1. otherwise H-covered Ge(001)-2×1, reaction GeH3CH3(g) → GeH2CH3* + H* (dissociative adsorption) at the two atoms of one dimer (bare Ge and bare Ge), 2.56 nm² cell: r²SCAN+rVV10 zero-point energy correction to the activation energy from the adsorbed state -0.04 eV, difference in zero-point energy between the transition state and the separated reactants -0.03 eV, zero-point vibrational energy (ZPVE) correction to the adsorption energy of the reactant before it reacts 0.01 eV, zero-point correction to ΔE_rxn, from the separated reactants to the product 0.02 eV
2. otherwise clean Si(001)-2×1 with rebonded SB steps, reaction GeH3* → GeH2* + H* (decomposition of an adsorbed fragment; the group's H moves to a surface Si atom that is two bonds from its site, and its Ge atom bonds to a surface Si atom that is bonded to its site) at two neighbouring rebonded atoms at a step's foot (Si-GeH3 and Si-H), 4.73 nm² cell: r²SCAN+rVV10 (remark: a bare dimer is flat rather than buckled in some state; its electronic state is in doubt; the steps were kept buckled, though a level form with spins is lower in some methods) ZPE contribution to the activation energy -0.11 eV, zero-point energy correction to the reaction energy 0.02 eV
3. β-Si₃N₄(0001) surface with 6.0 NH₂/nm² and 6.0 NH/nm², reaction N-TaCl4* + N2H4 → N-TaCl3(NHNH2)* + HCl (co-reactant's ligand exchange; following N-H* + TaCl5 → N-TaCl4* + HCl; the grafted Ta is bonded to one N of the surface; one surface proton has also moved), 1.50 nm² cell: r²SCAN+rVV10 (remark: other bonds change too) zero-point energy correction to the activation barrier from the adsorbed state -0.01 eV, zero-point vibrational energy (ZPVE) correction to the transition state energy with respect to the isolated reactants 0.08 eV, zero-point energy correction to the reaction energy (separated reactants to separated products) -0.09 eV
4. amorphous SiO₂ with 4.1×10¹⁴ F atoms/cm², ligand transfer F* + Ga(CH3)3 → CH3* + GaF(CH3)2, which hands CH3 to a top Si atom (originally bonded to 3 O and 1 F), 1.45 nm² cell: r²SCAN+rVV10 (remark: one patch of a glass that a learned potential made; the surface is metastable, as it has a lower form) zero-point correction to the activation barrier from the adsorbed state 0.04 eV, ΔZPE‡ (separated reactants → TS) 0.07 eV, ΔZPE_ads (before reaction) 0.04 eV, zero-point energy correction to the reaction energy, from separated reactants to separated products 0.03 eV